C10H6Cl6CoN2 (P-4b2) by r2SCAN+rVV10 → ⟨V_Bader⟩(Co) 10.1 Å^3, ⟨V_Bader⟩(C) 9.3 Å^3, ⟨V_Bader⟩(N) 12.3 Å^3, ⟨V_Bader⟩(H) 5.3 Å^3, ⟨V_Bader⟩(Cl) 28.6 Å^3
ScO (No. 59) by r2SCAN → ⟨V_Bader⟩(Sc) 14.0 Å^3, ⟨V_Bader⟩(O) 14.8 Å^3
K2Mn3As3O12 (No. 15) by r2SCAN+U → ⟨V_Bader⟩(K) 17.5 Å^3, ⟨V_Bader⟩(Mn) 9.7 Å^3, ⟨V_Bader⟩(As) 7.6 Å^3, ⟨V_Bader⟩(O) 14.4 Å^3
TaI2Br3 (No. 59) by r2SCAN+rVV10 → ⟨V_Bader⟩(Ta) 14.6 Å^3, ⟨V_Bader⟩(I) 50.9 Å^3, ⟨V_Bader⟩(Br) 40.9 Å^3
PbAlCl5 (C2/c) by r2SCAN+rVV10 → ⟨V_Bader⟩(Pb) 24.8 Å^3, ⟨V_Bader⟩(Al) 4.6 Å^3, ⟨V_Bader⟩(Cl) 35.8 Å^3
ZrZnSi (P-6m2) by r2SCAN → ⟨V_Bader⟩(Zr) 14.9 Å^3, ⟨V_Bader⟩(Zn) 15.8 Å^3, ⟨V_Bader⟩(Si) 19.1 Å^3
C16H13N3O6S (No. 2) by r2SCAN+rVV10 → ⟨V_Bader⟩(C) 9.4 Å^3, ⟨V_Bader⟩(H) 5.8 Å^3, ⟨V_Bader⟩(O) 17.7 Å^3, ⟨V_Bader⟩(N) 10.5 Å^3, ⟨V_Bader⟩(S) 5.6 Å^3
Sn2AuY2 (No. 12) by r2SCAN → ⟨V_Bader⟩(Y) 17.5 Å^3, ⟨V_Bader⟩(Au) 28.2 Å^3, ⟨V_Bader⟩(Sn) 30.8 Å^3
Ni6OF11 (No. 8) by r2SCAN+U → ⟨V_Bader⟩(Ni) 8.7 Å^3, ⟨V_Bader⟩(O) 12.5 Å^3, ⟨V_Bader⟩(F) 12.3 Å^3
AlLa5Si2O13 (No. 6) by r2SCAN → ⟨V_Bader⟩(La) 18.4 Å^3, ⟨V_Bader⟩(Al) 3.5 Å^3, ⟨V_Bader⟩(Si) 2.8 Å^3, ⟨V_Bader⟩(O) 15.2 Å^3
GdSc(BO3)2 (R-3) by r2SCAN → ⟨V_Bader⟩(Gd) 14.6 Å^3, ⟨V_Bader⟩(Sc) 8.4 Å^3, ⟨V_Bader⟩(B) 1.6 Å^3, ⟨V_Bader⟩(O) 14.2 Å^3
CdTlNaCl6 (No. 163) by r2SCAN+rVV10 → ⟨V_Bader⟩(Na) 9.4 Å^3, ⟨V_Bader⟩(Tl) 17.5 Å^3, ⟨V_Bader⟩(Cd) 15.7 Å^3, ⟨V_Bader⟩(Cl) 31.2 Å^3
litharge (PbO) by r2SCAN+rVV10 → ⟨V_Bader⟩(Pb) 25.7 Å^3, ⟨V_Bader⟩(O) 13.9 Å^3
TiCsSe2S (No. 2) by r2SCAN+rVV10 → ⟨V_Bader⟩(Cs) 38.0 Å^3, ⟨V_Bader⟩(Ti) 10.0 Å^3, ⟨V_Bader⟩(Se) 35.8 Å^3, ⟨V_Bader⟩(S) 31.3 Å^3
CrTaB3 (No. 63) by r2SCAN → ⟨V_Bader⟩(Ta) 11.0 Å^3, ⟨V_Bader⟩(Cr) 9.3 Å^3, ⟨V_Bader⟩(B) 8.2 Å^3
PtIrY2C (No. 123) by r2SCAN → ⟨V_Bader⟩(Y) 14.4 Å^3, ⟨V_Bader⟩(Ir) 23.1 Å^3, ⟨V_Bader⟩(Pt) 30.5 Å^3, ⟨V_Bader⟩(C) 11.5 Å^3